Simulation summary

conversion of adsorbed CCHCHCHO and adsorbed oxygen into adsorbed CCHCHCO and adsorbed OH on Pt(111) by rev-vdW-DF2 → C-H distance in the transition state (breaking bond) 1.19 Å, H-O distance in the transition state (forming bond) 1.56 Å, magnitude of the transition state's imaginary frequency (rigid slab) 232 cm-1, net Bader charge on the adsorbate in the transition state -0.94 e, zero-point correction to the forward barrier -0.09 eV
reaction MoH2Cp2* → MoH2(cyclo[CCHCHCHCH])(Cp)* + H* on Mo(110) by rev-vdW-DF2 (remark: it probably has a faster way to split) → C-H distance in the transition state (breaking bond) 1.54 Å, magnitude of the transition state's imaginary frequency (rigid slab) 1127 cm-1, net Bader charge on the adsorbate in the transition state -1.57 e, zero-point correction to the forward barrier -0.17 eV
bond scission of adsorbed CH3 that gives CH2* and H* on iridium (100) by rev-vdW-DF2 → C-H distance in the transition state (breaking bond) 1.55 Å, magnitude of the transition state's imaginary frequency (rigid slab) 743 cm-1, net Bader charge on the adsorbate in the transition state -0.13 e, zero-point correction to the forward barrier -0.07 eV
the reaction chd* → cyclo[CH2CHCHCHCHCH]* + H* on Rh(111) precovered with 1.9 (Cp) per nm², 1.57 nm² cell, chd: 1,3-cyclohexadiene by rev-vdW-DF2 → C-H distance in the transition state (breaking bond) 1.29 Å, magnitude of the transition state's imaginary frequency (rigid slab) 90 cm-1, net Bader charge on the adsorbate in the transition state -0.18 e, zero-point correction to the forward barrier -0.10 eV